First-principles data

Calculations on Au3Mg2Zn2 [Cmmm, no. 65] with r2SCAN yield an imaginary part of the interband dielectric function at 3 eV of 4.6 and an imaginary part of the interband dielectric function at 5 eV of 3.0.
With r2SCAN, we obtain for Ir2Si [Pnma, no. 62] a formation enthalpy of -0.49 eV/atom.
With r2SCAN, we obtain for YPt2Zn9 [I41/amd] a NN Zn–Zn separation of 2.53 Å, a minimum Pt–Zn interatomic distance of 2.59 Å and a minimum Y–Zn interatomic distance of 3.24 Å.
With r2SCAN, we obtain for Ga2SY6 [P21/c, no. 14] a ρλ product along the least favorable axis of 101 ×10⁻¹⁶ Ω m² and a current spin polarization of 75 %.
With r2SCAN + spin-orbit coupling, we obtain for ordered ScSI0.5Br0.5 [Pmm2, no. 25] a r2SCAN+SOC band gap of 1.92 eV.
Calculations on ordered Hf1.5Zr1.5Al [R32, no. 155] with r2SCAN yield an inverse volume compressibility of 106 GPa.
Calculations on CrO6TiV [P42nm, no. 102] with r2SCAN+U shifted to the HSE06 gap yield a RI (long-wavelength limit) of 2.79, an ε_inf of 7.76, a real part of the complex refractive index at 589 nm of 3.47, a static electronic birefringence of 0.166, a birefringence at 589 nm of 0.031 and a threshold energy for direct absorption of 1 per micrometer of 1.96 eV.
With r2SCAN, we obtain for RhTe4Ti2 [C2/m, no. 12] a mean atomic volume of 23.6 A^3/atom.